Computed values

Within r2SCAN + spin-orbit coupling + Boltzmann transport with a constant mean free path, Li2CdPb in No. 225 (r2SCAN-optimized geometry) (remark: not checked against measurements) is found to have a transverse orbital magnetoresistance Δρ/ρ (averaged over three axes, with field times mean free path at 100 T nm) of 0.47 %, a transverse orbital magnetoresistance Δρ/ρ (averaged over three axes, with field times mean free path at 1000 T nm) of 22 %, a longitudinal orbital magnetoresistance Δρ/ρ (averaged over three axes, with field times mean free path at 100 T nm) of 0.12 % and a longitudinal orbital magnetoresistance Δρ/ρ (averaged over three axes, with field times mean free path at 1000 T nm) of 5.7 %.
Within LAK + Boltzmann transport with a constant mean free path, tetragonal tin monophosphide (r2SCAN-optimized geometry) (remark: not checked against measurements) is found to have a transverse orbital magnetoresistance Δρ/ρ (averaged over three axes, with field times mean free path at 100 T nm) of 0.26 %, a transverse orbital magnetoresistance Δρ/ρ (averaged over three axes, with field times mean free path at 1000 T nm) of 12 %, a longitudinal orbital magnetoresistance Δρ/ρ (averaged over three axes, with field times mean free path at 100 T nm) of 0.055 % and a longitudinal orbital magnetoresistance Δρ/ρ (averaged over three axes, with field times mean free path at 1000 T nm) of 2.4 %.
Within HSE06 + Boltzmann transport with a constant mean free path, SrTl2 in No. 194 (r2SCAN-optimized geometry) (remark: not checked against measurements) is found to have a transverse orbital magnetoresistance Δρ/ρ (averaged over three axes, with field times mean free path at 100 T nm) of 4.5 %, a transverse orbital magnetoresistance Δρ/ρ (averaged over three axes, with field times mean free path at 1000 T nm) of 130 %, a longitudinal orbital magnetoresistance Δρ/ρ (averaged over three axes, with field times mean free path at 100 T nm) of 1.9 % and a longitudinal orbital magnetoresistance Δρ/ρ (averaged over three axes, with field times mean free path at 1000 T nm) of 24 %.
Within LAK + Boltzmann transport with a constant mean free path, hexagonal copper(II) selenide (r2SCAN-optimized geometry) (remark: not checked against measurements) is found to have a transverse orbital magnetoresistance Δρ/ρ (averaged over three axes, with field times mean free path at 100 T nm) of 0.98 %, a transverse orbital magnetoresistance Δρ/ρ (averaged over three axes, with field times mean free path at 1000 T nm) of 32 %, a longitudinal orbital magnetoresistance Δρ/ρ (averaged over three axes, with field times mean free path at 100 T nm) of 0.43 % and a longitudinal orbital magnetoresistance Δρ/ρ (averaged over three axes, with field times mean free path at 1000 T nm) of 4.8 %.